Computed values

We ran RPBE on Al substituting for Ta at the (11-21) twin boundary in WC-type TaN (one solute atom per 0.66 nm²) (remark: not checked against measurements) and found that its Rice-Wang change in work of separation per solute atom, solute at its most stable site on either fracture surface (negative if embrittling) is -2.23 eV. When the band of the Al-O stretch of OH bonded to Al (one mode per cell) at the reacting site after the step Al-O-H* + HfCl4 → Al-O-HfCl3* + HCl (earlier: AlMe3 monomer binds at O-H and loses Me as CH4, then H2O replaces the grafted group's Me with OH, releasing CH4 (twice)) on SiO2(101) (α-cristobalite, 4.9 single silanols/nm²) (slab model with a cell area of 1.6 nm²) is calculated with r²SCAN+rVV10 (remark: such values missed their lab check in r2SCAN+rVV10; the product may have lower forms; less sure, as it couples to atoms that were held), the harmonic vibrational frequency is 821 cm^-1 and the harmonic frequency with H replaced by D is 802 cm^-1. When polar orthorhombic (Pca21) Hf0.5Zr0.5O2 with Si on 3.12% of the cation sites and Ce on 3.12% of the cation sites (stress-free, one quasi-random Hf15Zr15SiCeO64 cell, uniform polarization reversal with the polar and spacer layers swapping roles) is calculated with DFT-PBEsol (remark: not checked against measurements; another path to the same state is lower), the ferroelectric switching barrier is 78.8 meV per formula unit. When fluorinated α-Al2O3(0001), with 15.3 bridging F per nm², after adsorbing 4.4 HF per nm² (1.37 nm² cell) is calculated with r²SCAN+rVV10 (remark: a rebuilt layer, which a real surface needn't reach), the energy of the highest occupied electronic state in the slab's upper half, with the vacuum level at zero is -9.01 eV and the lowest unoccupied state in the upper half of the slab, referenced to the vacuum level is -1.93 eV. We ran DFT-PBEsol on O diffusion along the coincidence interface of Ru(0001) with Si-terminated 3C-SiC(111) (matched at 4:3 surface cells, rotated by 30°, SiC strained by 1.4% and 1.4%) (remark: the same calculation in r2SCAN missed its lab check; an idealized interface) and found that its oxygen interstitial migration energy in the [2-1-10] direction is 1.42 eV and its oxygen interstitial migration energy in the [01-10] direction is 1.42 eV. We ran PBE0-D3(BJ)//ωB97X-D3(BJ) on gaseous NbCl4(NEtMe) (name: tetrachloro(ethylmethylamido)niobium) (remark: not checked against measurements; the ion is at best metastable) and found that its AIE is 8.23 eV. We ran PBEsol on r²SCAN geometries on an excess V atom in non-crystalline W4N (largest-void insertion with ionic relaxation, mean of the per-site values) (remark: the same calculation in r2SCAN missed its lab check; a learned potential made the glass; some hops end in hardly any well; single hops understate the barrier to diffusion) and found that its smallest single-jump activation barrier is 1.71 eV and its transition-state solution energy for the easiest hop, relative to bulk vanadium is 1.66 eV. We ran HISS on a Si-vacancy complex in Ge-I (spin magnetic moments of 2 and 1 μB in charge states -2 and -3, respectively) (remark: the spin is unsure; the pair isn't bound at some charges; such barriers missed their lab check, and real ones can be far lower) and found that its classical electron capture barrier at charge -2 from the configuration coordinate diagram is 0.04 eV and its activation barrier for capture of an electron at charge -2, Marcus model is 0.06 eV.